atomic N adsorbed on Ru(0001) precovered with 1.3 dmbd per nm², 1.59 nm² cell, dmbd: 2,3-dimethylbutadiene by RPBE//rev-vdW-DF2 (remark: the same calculation in rev-vdW-DF2 missed its lab check on clean surfaces; the clean surface's cell may differ in width) => E_ads − E_ads(clean surface), positive if weaker -0.05 eV
SiCl4 on Ni/Si-terminated NiSi(111) + 1.3 iPr-amd/nm² precoverage, 1.54 nm² cell, iPr-amd: N,N'-diisopropylacetamidinate by RPBE//rev-vdW-DF2 (remark: the same calculation in rev-vdW-DF2 missed its lab check on clean surfaces; the clean surface's cell may differ in width) => E_ads − E_ads(clean surface), positive if weaker -0.08 eV
Ti(C6H6)2 on C6H6-covered C54 TiSi2(111) (Si-terminated, initially 1.7 C6H6/nm²), lateral cell area: 1.82 nm² by rev-vdW-DF2 (remark: this method missed its lab check on clean surfaces; it binds differently on the clean surface) => E_ads − E_ads(clean surface), positive if weaker -0.20 eV
Ir(C2H4)2(acac) adsorbed on Ir(111) precovered with 2.5 acac per nm², 1.61 nm² cell, acac: acetylacetonate by r2SCAN+rVV10//rev-vdW-DF2 (remark: the same calculation in rev-vdW-DF2 missed its lab check on clean surfaces; it may split as it lands; it binds differently on the clean surface) => E_ads − E_ads(clean surface), positive if weaker 1.96 eV
SiH3CH3 adsorbed on CsCl-type RuSi(110), Ru/Si termination, Si precoverage 14.4 nm⁻², lateral cell area: 0.97 nm² by r2SCAN+rVV10//rev-vdW-DF2 (remark: the same calculation in rev-vdW-DF2 missed its lab check on clean surfaces; it may split as it lands; it binds differently on the clean surface) => E_ads − E_ads(clean surface), positive if weaker 1.56 eV
Al(C2H5)3 on Al3Ta(110) with Al termination and an I precoverage of 5.0 per nm², lateral cell area: 1.4 nm² by optB88-vdW//rev-vdW-DF2 (remark: the same calculation in rev-vdW-DF2 missed its lab check on clean surfaces; an adsorbed state may be short-lived; it may split as it lands; it binds differently on the clean surface) => E_ads − E_ads(clean surface), positive if weaker 0.56 eV
SiH2I on the N(CH3)2-modified Mo3Si(110) slab (silicon termination, initial N(CH3)2 surface density 3.7 per nm²), lateral cell area: 1.35 nm² by r2SCAN+rVV10//rev-vdW-DF2 (remark: the same calculation in rev-vdW-DF2 missed its lab check on clean surfaces; an adsorbed state may be short-lived; the search may have missed a lower arrangement of the layer) => E_ads − E_ads(clean surface), positive if weaker 0.04 eV
AlI3 adsorbed on Al/Ni-terminated NiAl(110) precovered with 3.0 (EtCp) per nm², 1.64 nm² cell by r2SCAN+rVV10//rev-vdW-DF2 (remark: the same calculation in rev-vdW-DF2 missed its lab check on clean surfaces; an adsorbed state may be short-lived; it may split as it lands; the clean surface's cell may differ in width; it binds differently on the clean surface) => E_ads − E_ads(clean surface), positive if weaker 0.53 eV